Computed values

At the PBE0-D3(BJ)//ωB97X-D3(BJ) level, the gas-phase dissociative ionization e⁻ + V(OiPr)3 → V(OiPr)2 + OiPr⁺ (rearranged) + 2 e⁻ (remark: not checked against measurements) shows a thermochemical threshold energy at 0 K of 9.03 eV.